DFT results

pristine AlN (10$\bar{1}$0) facet, Cl atom (in Cl3Ti; bonded to Ti, and to Al of the surface; Cl-Ti 2.49 Å, Cl-surface Al 2.27 Å) of the adsorbed product of the step TiCl4 → TiCl3* + Cl*, coverage 1.08 per nm²
functional: PBEsol ΔSCF on r2SCAN+rVV10 geometries
remark: not checked against measurements; the product may have lower forms
Cl 2p3/2 XPS chemical shift referenced to the Cl atom bonded to Ti in the free TiCl$_4$ molecule: -1.12 eV

clean (001)-oriented monoclinic HfO$_2$ surface, Cl atom (bonded to 2 Hf of the surface) of reacted SiCl4 (split into Cl3Si (on Hf and O) and Cl (on Hf)), coverage 0.95 per nm²
functional: HSE06 ΔSCF on r2SCAN+rVV10 geometries
remark: not checked against measurements; the surface is metastable, as it has a lower form; includes a rearrangement of the slab; other products may be lower
Cl 2p3/2 XPS chemical shift referenced to the Cl atom bonded to Si in the free SiCl$_4$ molecule: -1.99 eV

bare Co(0001) surface, Cl atom (in Cl4W; bonded to W) of the adsorbed product of the step WCl5 → WCl4* + Cl*, coverage 1.19 per nm²
functional: PBEsol ΔSCF on r2SCAN+rVV10 geometries
remark: not checked against measurements; the program warned about the relaxation's electronic state; the product may have lower forms
BE(Cl 2p3/2) + Φ(adsorbate-free surface) − BE(Cl 2p3/2, Cl bonded to H in HCl gas): -3.99 eV

bare cubic TaN(100), distorted, Cl atom (bonded to Al, and to Ta of the surface) of intact adsorbed AlMe2Cl, coverage 0.65 per nm²
functional: r2SCAN ΔSCF on r2SCAN+rVV10 geometries
remark: not checked against measurements; the thin slab distorts; the surface is metastable, as it has a lower form; the slab is probably too thin, so it may be 0.4 eV off
core-level Cl 2p3/2 binding-energy shift (relative to Cl bonded to Al in gaseous AlMe2Cl, after adding the adsorbate-free surface's work function): -1.79 eV
initial-state part of the Cl 2p3/2 shift (relative to Cl bonded to Al in gaseous AlMe2Cl, after adding the adsorbate-free surface's work function): 0.50 eV
final-state (screening) part of the Cl 2p3/2 shift (relative to Cl bonded to Al in gaseous AlMe2Cl, after adding the adsorbate-free surface's work function): -2.29 eV

Y$_2$O$_3$(111) (bixbyite, clean surface), Cl atom (bonded to Mo, and to Y of the surface; Cl-Mo 2.42 Å, Cl-surface Y 3.08 Å) of intact adsorbed MoO2Cl2, coverage 0.52 per nm²
functional: HSE06 ΔSCF on r2SCAN+rVV10 geometries
remark: not checked against measurements; partly dissociated, with a bond stretched by over 18%; at best metastable, as a reacted form is lower
Cl 2p3/2 XPS chemical shift referenced to the Cl atom bonded to Mo in the free MoO$_2$Cl$_2$ molecule: -2.28 eV

bare α-Al2O3(0001), Cl atom (bonded to Ta, and to Al of the surface; one of 3 alike) of intact adsorbed TaCl5, coverage 0.73 per nm²
functional: HSE06 ΔSCF on r2SCAN+rVV10 geometries
remark: not checked against measurements
Cl 2p3/2 core-electron binding-energy shift relative to molecular TaCl$_5$ in the gas phase, Cl bound to Ta, mean over 5 atoms: -1.21 eV

bare Pd(111), Cl atom (in Cl4Mo; bonded to Mo, and to Pd of the surface; one of 4 alike) of the adsorbed product of the step MoCl5 → MoCl4* + Cl*, coverage 0.95 per nm²
functional: PBEsol ΔSCF on r2SCAN+rVV10 geometries
remark: not checked against measurements; may be in another magnetic state; the product may have lower forms
BE(Cl 2p3/2) + Φ(adsorbate-free surface) − BE(Cl 2p3/2, Cl bonded to H in HCl gas): -3.96 eV

α-cristobalite SiO$_2$(101) surface with 4.9 single silanol groups per nm², Cl atom (in CH3AlClO3; bonded to Al; accepting an H bond from O) of the adsorbed product of the step O-AlMeCl* + O3 → O-AlCl(CH2-OOOH)* (earlier: AlMe2Cl monomer binds at O-H and loses Me as CH4), coverage 0.61 per nm²
functional: HSE06 ΔSCF on r2SCAN+rVV10 geometries
remark: not checked against measurements; the product may have lower forms
Cl 2p3/2 CLS relative to Cl bonded to Al in gas-phase dimethylaluminium chloride: -0.42 eV